DFT results

* L12 AuCu3 (Pm-3m): WC theoretical bandgap 0.0 eV [experimental value: band gap 0 eV (a metal, no gap)]
* P2Te2Se, sheet: DFT-LDA theoretical bandgap 0.6 eV
* SbNi₂AlO₆ (R3), biaxial ε_∥ = +2%, (0001) plane: DFT-LDA theoretical bandgap 0.5 eV
* Sc2InAlN4 (Cm): HSE06 hybrid DFT theoretical bandgap 2.5 eV
* LiAg₂Al (P4/mmm): WC theoretical bandgap 0.0 eV
* Al₂PAs (R3m): AM05 theoretical bandgap 1.4 eV
* AgIn (P6̄m2), at the lattice parameters of AgAl: DFT (PBE) theoretical bandgap 0.0 eV
* Pb₅SSe₄ (Immm), under uniaxial strain of +3.6% in the [001] direction: r2SCAN meta-GGA theoretical bandgap 0.4 eV
* TiHf₂NbO₈ (P2): DFT (PBE) theoretical bandgap 0.0 eV
* HfO2 (P42/nmc): DFT (PBEsol) theoretical bandgap 4.6 eV [experimental value: HfO2 (phase not stated): band gap 5.68 eV]
* Co₂FeAl (Fm3̄m): r2SCAN+rVV10 theoretical bandgap 0.0 eV
* LiBiO₂ (P4mm), biaxial ε_∥ = +3%, (100) plane: PBE0@PBE theoretical bandgap 2.8 eV